We ran a mean-field microkinetic model on rev-vdW-DF2 (worse than guessing on published processes) on thermal Rh ALD on a Rh(100) surface with MeCpRh(CHD) as precursor and H2 as co-reactant (doses: 10 Pa for 2 s then 100 Pa for 10 s, with 5 s purges, chd: 1,3-cyclohexadiene) (remark: this model missed its lab check; the model has no sink for the precursor's carbon, so any that stays limits growth; self-limited growth) and found that its net growth per cycle of rhodium at a deposition temperature of 300 °C is 0.27 atoms/nm² and its net growth per cycle of rhodium at a deposition temperature of 400 °C is 0.28 atoms/nm².
When thermal ALD of RhSi on Si-terminated MnP-type RhSi(011) (axes b < a < c) from RhCp(CO)2, then SiH4, then H2 (doses: 10 Pa for 2 s then 100 Pa for 10 s then 100 Pa for 10 s, with 5 s purges) is calculated with a mean-field microkinetic model on RPBE//rev-vdW-DF2 (worse than guessing on published processes) (remark: this model missed its lab check; the model has no sink for the precursor's carbon, so any that stays limits growth; no growth of RhSi; that may be false, as this functional puts deposition too far uphill), the net growth per cycle of rhodium at a deposition temperature of 100 °C is 0.00 atoms/nm² and the net growth per cycle of silicon at a deposition temperature of 100 °C is 0.00 atoms/nm².